{"formula": "HgCdI4", "sg": "C2/m", "xc": "derived from a calculation of effective masses (r2SCAN on HSE06+D3's structure, without spin-orbit coupling)", "average in-plane hole effective mass (r2SCAN) [mₑ]": 1.19}
{"formula": "ZnHfSe3", "sg": "Cmc21", "xc": "derived from a calculation of effective masses (r2SCAN on HSE06+D3's structure, without spin-orbit coupling)", "average in-plane hole effective mass (r2SCAN) [mₑ]": 1.19}
{"formula": "HfNCl", "sg": "R-3m", "xc": "derived from a calculation of effective masses (r2SCAN on HSE06+D3's structure, without spin-orbit coupling)", "average in-plane hole effective mass (r2SCAN) [mₑ]": 1.31}
{"formula": "TlInBr2", "sg": "Pmmn, no. 59", "xc": "r2SCAN meta-GGA", "average in-plane hole effective mass (r2SCAN) [mₑ]": 0.43}
{"formula": "ScSeBr", "sg": "P21/m, no. 11", "xc": "derived from a calculation of effective masses (r2SCAN on HSE06+D3's structure, without spin-orbit coupling)", "average in-plane hole effective mass (r2SCAN) [mₑ]": 2.27}
{"formula": "CuHf2Se4Br", "sg": "P-3m1, no. 164", "xc": "derived from a calculation of effective masses (r2SCAN on HSE06+D3's structure, without spin-orbit coupling)", "average in-plane hole effective mass (r2SCAN) [mₑ]": 3.77}
{"formula": "SiAsH", "sg": "Cmc21, no. 36", "xc": "derived from a calculation of effective masses (r2SCAN on HSE06+D3's structure, without spin-orbit coupling)", "average in-plane hole effective mass (r2SCAN) [mₑ]": 1.13}
{"formula": "CaHBr", "sg": "P4/nmm", "xc": "derived from a calculation of effective masses (r2SCAN on HSE06+D3's structure, without spin-orbit coupling)", "average in-plane hole effective mass (r2SCAN) [mₑ]": 2.27}
{"formula": "MoTeS", "sg": "P63mc, no. 186", "xc": "derived from a calculation of effective masses (r2SCAN on HSE06+D3's structure, without spin-orbit coupling)", "average in-plane hole effective mass (r2SCAN) [mₑ]": 0.65}
{"formula": "SiSbH", "sg": "Cmc21", "xc": "derived from a calculation of effective masses (r2SCAN on HSE06+D3's structure, without spin-orbit coupling)", "average in-plane hole effective mass (r2SCAN) [mₑ]": 0.38}
{"formula": "Sn2SeBr2", "sg": "R-3m", "xc": "derived from a calculation of effective masses (r2SCAN on HSE06+D3's structure, without spin-orbit coupling)", "average in-plane hole effective mass (r2SCAN) [mₑ]": 0.37}
{"formula": "hafnium diselenide (HfSe2)", "sg": "P-3m1, no. 164", "xc": "derived from a calculation of effective masses (r2SCAN on HSE06+D3's structure, without spin-orbit coupling)", "average in-plane hole effective mass (r2SCAN) [mₑ]": 1.56}
{"formula": "InSbBr6", "sg": "C2, no. 5", "xc": "r2SCAN meta-GGA", "average in-plane hole effective mass (r2SCAN) [mₑ]": 2.06}
{"formula": "tetragonal bismuth oxybromide", "sg": "P4/nmm, no. 129", "xc": "derived from a calculation of effective masses (r2SCAN on HSE06+D3's structure, without spin-orbit coupling)", "average in-plane hole effective mass (r2SCAN) [mₑ]": 0.75}